Compound; Symmetry; Theory; Bulk elastic modulus [GPa]
Mg4O5V; #87; r2SCAN; 172
BaO6U2; #62; r2SCAN+U; 98